DFT results

| Crystal | Functional | Remark | Harmonic ΔG<sub>ads</sub> at 200 °C, 10 Pa [eV] | Harmonic ΔG<sub>ads</sub> at 300 °C, 10 Pa [eV] | Harmonic ΔG<sub>ads</sub> at 400 °C, 10 Pa [eV] |
|---|---|---|---|---|---|
| C<sub>6</sub>H<sub>6</sub> on Mo(321) | r2SCAN+rVV10//rev-vdW-DF2 | the same calculation in rev-vdW-DF2 missed its lab check on binding energies | -1.64 | -1.38 | -1.12 |